First-principles data

HSE06+D3 gives Ti8Cu3Te in C2/m a volume of 15.1 Å³ per atom.
r2SCAN meta-GGA predicts that BaB₃C₂N in C2 has an energy of formation of -0.65 eV per atom.
r2SCAN+rVV10 gives AgCo2InTe6 in P1 (remark: the magnetic order is undecided) a largest atomic moment of 1.27 μB, a magnetisation of 0.07 T, a size of the spin polarisation at Fermi level of 100 % and a lead of parallel spins over the best other order of 0.0 meV per magnetic atom.
a study of an altermagnet's splitting in HSE06 (with r2SCAN's k-mesh correction) predicts that LiCuMn₃Te₄ in Pna2₁ (remark: from a coarse k-mesh) has a mean altermagnetic splitting in HSE06 of 0.082 eV.
r2SCAN+rVV10 predicts that MnSnS₂ in Pnma has a calculated band gap of 1.84 eV.
r2SCAN meta-GGA gives SeBr₂ (selenium dibromide) in P4₂/mnm an energy of formation of 0.00 eV per atom.
GGA-PBEsol gives the (110) surface of CrTh2N4 in I4/mmm (no spin) a work function of 3.48 eV.
r2SCAN meta-GGA predicts that YPdRuO₅ in C2/c has an energy of formation of -1.62 eV per atom.
r2SCAN+rVV10 gives BaSn₂As₂ in R3̄m a net moment of 0.00 μB per atom.
r2SCAN+rVV10 gives NiMnS₂ in Pmma a net moment of 0.00 μB per atom.
r2SCAN meta-GGA gives Ir6Ge in Pmc21 an energy of formation of -0.05 eV per atom.
r2SCAN meta-GGA predicts that Sc₂ZrSnO₆ in R3 has a shear modulus of 55 GPa and a Young's modulus of 147 GPa.
r2SCAN meta-GGA predicts that Na₂Mn₂GeTe₅ in Pnma has an energy of formation of -0.56 eV per atom.
HSE06 hybrid DFT gives MoB₂O₆ in Cm a calculated band gap of 3.37 eV.
r2SCAN meta-GGA gives AlB3C3 in Pnma a shear modulus of 68 GPa and a Young's modulus of 147 GPa.
HSE06 hybrid DFT gives Ba6Si2OS in C2/m a calculated band gap of 0.00 eV.